trigonal tin titanium telluride (SnTiTe4) (P-3m1) | DFT-r2SCAN | electronic density of states near the Fermi level (within about 0.2 eV): 0.404 states/eV per atom
PbGe2C (P3m1) | rev-vdW-DF2 | electronic density of states near the Fermi level (within about 0.2 eV): 0.494 states/eV per atom | average band velocity magnitude at E_F: 6.726 10⁵ m/s
C15 ZrMo2 (Fd-3m), -1.6% [110] uniaxial strain | DFT-PBEsol | electronic density of states near the Fermi level (within about 0.2 eV): 0.544 states/eV per atom | elastic strain energy: 2.698 meV/atom | uniaxial normal stress (compression negative): -2.928 GPa
Cu5Ni (P-6m2) | DFT-PBE | electronic density of states near the Fermi level (within about 0.2 eV): 0.465 states/eV per atom | spin polarization near the Fermi level: -6.50 % | maximum local spin moment: 0.140 μ_B
Ga3NSb2 (Immm), on the lattice of In3NSb2 | DFT (LDA) | electronic density of states near the Fermi level (within about 0.2 eV): 0.357 states/eV per atom
hexagonal TiAl intermetallic (P-6m2) | RPBE | electronic density of states near the Fermi level (within about 0.2 eV): 1.296 states/eV per atom | average band velocity magnitude at E_F: 2.869 10⁵ m/s
orthorhombic titanium vanadium silicide (TiVSi4) (F222) | AM05 | electronic density of states near the Fermi level (within about 0.2 eV): 0.330 states/eV per atom
monoclinic InB3Sb4 (Pm) | DFT-r2SCAN | electronic density of states near the Fermi level (within about 0.2 eV): 0.143 states/eV per atom
TiTa2NbN4 (R3m), at 6 GPa | DFT (LDA) | electronic density of states near the Fermi level (within about 0.2 eV): 0.426 states/eV per atom
orthorhombic CoNiCu intermetallic (Imm2), biaxial ε_∥ = +3%, (100) plane | DFT-PBE | electronic density of states near the Fermi level (within about 0.2 eV): 1.158 states/eV per atom | average band velocity magnitude at E_F: 2.396 10⁵ m/s | spin polarization near the Fermi level: -72.97 % | maximum local spin moment: 1.723 μ_B
orthorhombic CaGa2 intermetallic (Imma) | WC | electronic density of states near the Fermi level (within about 0.2 eV): 0.315 states/eV per atom
trigonal zirconium tin telluride (ZrSnTe4) (P-3m1), biaxial ε_∥ = +1%, (0001) plane | DFT (LDA) | electronic density of states near the Fermi level (within about 0.2 eV): 0.351 states/eV per atom
InGa2AlSe6 (R3), -3% uniaxial strain along [0001] | PW91 (remark: doubtful: the k-mesh, or the interpolation on it, may be too coarse) | electronic density of states near the Fermi level (within about 0.2 eV): 0.013 states/eV per atom
monoclinic Ta6CN2 (C2/m), +2.4% biaxial strain in (001), no Poisson relaxation | DFT-r2SCAN | electronic density of states near the Fermi level (within about 0.2 eV): 0.420 states/eV per atom | elastic strain energy: 28.70 meV/atom | mean in-plane stress σ_∥ (positive = tensile): 13.52 GPa
BaSi (Cmcm), -1.5% biaxial strain in the (001) plane | DFT-PBE (remark: doubtful) | electronic density of states near the Fermi level (within about 0.2 eV): 0.266 states/eV per atom | average band velocity magnitude at E_F: 2.785 10⁵ m/s
tetragonal CuAlSn intermetallic (I4mm) | DFT-PBEsol | electronic density of states near the Fermi level (within about 0.2 eV): 0.371 states/eV per atom | average band velocity magnitude at E_F: 11.63 10⁵ m/s
ReSeTe, sheet | DFT-PBEsol | electronic density of states near the Fermi level (within about 0.2 eV): 0.788 states/eV per atom
Cd2Bi (P-6m2) | DFT-PBE | electronic density of states near the Fermi level (within about 0.2 eV): 0.470 states/eV per atom | average band velocity magnitude at E_F: 9.348 10⁵ m/s | total-energy difference E − E_P6/mmm: -0.83 meV/atom
BiSbTe3 (R3m) | WC (remark: doubtful: the k-mesh, or the interpolation on it, may be too coarse) | electronic density of states near the Fermi level (within about 0.2 eV): 0.472 states/eV per atom
cubic AuLiGa intermetallic (F-43m) | DFT-PBEsol | electronic density of states near the Fermi level (within about 0.2 eV): 0.428 states/eV per atom | average band velocity magnitude at E_F: 8.776 10⁵ m/s | isotropic shear modulus μ (Hill approximation): 4.42 GPa | E_VRH: 12.95 GPa | C11: 70.64 GPa | C12: 61.21 GPa
SiGe2C (P3m1) | rev-vdW-DF2 | electronic density of states near the Fermi level (within about 0.2 eV): 0.428 states/eV per atom | average band velocity magnitude at E_F: 7.219 10⁵ m/s
trigonal cobalt zinc telluride (CoZnTe2) (P-3m1), +1.5% strain along the [11-20] axis, no transverse cell relaxation | AM05 | electronic density of states near the Fermi level (within about 0.2 eV): 0.690 states/eV per atom | average band velocity magnitude at E_F: 4.446 10⁵ m/s | elastic strain energy: 1.644 meV/atom | uniaxial normal stress (compression negative): 1.890 GPa
tetragonal Pt3Ni3Pb2 intermetallic (P-4m2) | RPBE (remark: doubtful) | electronic density of states near the Fermi level (within about 0.2 eV): 0.407 states/eV per atom
TaMo3S8, sheet | GFN1-xTB (tight binding) | electronic density of states near the Fermi level (within about 0.2 eV): 0.626 states/eV per atom
rhombohedral ordered Li2AuSi0.5Sn0.5 (R3m) | DFT-r2SCAN | electronic density of states near the Fermi level (within about 0.2 eV): 0.240 states/eV per atom
ordered MnPS1.5Te1.5, ultrathin sheet, biaxial strain ε_∥ = +1% | PW91 | electronic density of states near the Fermi level (within about 0.2 eV): 0.348 states/eV per atom | spin polarization near the Fermi level: 49.37 % | maximum local spin moment: 4.069 μ_B
ZrNb2N3 (I4/mmm) | rev-vdW-DF2 | electronic density of states near the Fermi level (within about 0.2 eV): 0.382 states/eV per atom
SiIn (I-4m2) | DFT-r2SCAN | electronic density of states near the Fermi level (within about 0.2 eV): 0.452 states/eV per atom | average band velocity magnitude at E_F: 10.48 10⁵ m/s
orthorhombic BiGaPAs (Pmm2), in the LuGaPAs lattice | DFT-PBEsol | electronic density of states near the Fermi level (within about 0.2 eV): 0.301 states/eV per atom | average band velocity magnitude at E_F: 5.304 10⁵ m/s
alpha-ZrSi, biaxial ε_∥ = -1.6%, (001) plane | AM05 | electronic density of states near the Fermi level (within about 0.2 eV): 0.265 states/eV per atom
layered perovskite Sr2RuO4 (I4/mmm), biaxial ε_∥ = -1.6%, (001) plane | DFT-PBE | electronic density of states near the Fermi level (within about 0.2 eV): 0.443 states/eV per atom | spin polarization near the Fermi level: 8.35 % | maximum local spin moment: 0.140 μ_B | elastic strain energy: 7.441 meV/atom | mean in-plane stress σ_∥ (positive = tensile): -5.568 GPa
InAlPSb (Pmm2), at 1 GPa | DFT-PBE | electronic density of states near the Fermi level (within about 0.2 eV): 0.363 states/eV per atom | average band velocity magnitude at E_F: 9.455 10⁵ m/s